Calculated properties

Crystal  Space group  System  Functional  Calculated band-gap energy [eV]
AlIrRuTa  Pmmm  -  hybrid DFT (HSE06)  0.00
ordered RuGe0.25Si0.75  R3  at 4 GPa  hybrid DFT (HSE06)  0.71
MgBeGe2P4  I-4  -3.6% biaxial strain in the (001) plane, other dimensions held  r²SCANh  1.82
scheelite-type strontium molybdate  -  -  DD-PBE0  6.37
Ba2O2Sb2Te3  C2/m  -  hybrid DFT (HSE06)  1.16
ClLiO2  Cmcm  at 1 GPa  evGW0@r²SCAN  6.90
BiOS2Sb  Ima2  -  DSH  1.47
Bi2GaIn2P  P3m1  -  hybrid DFT (HSE06)  0.00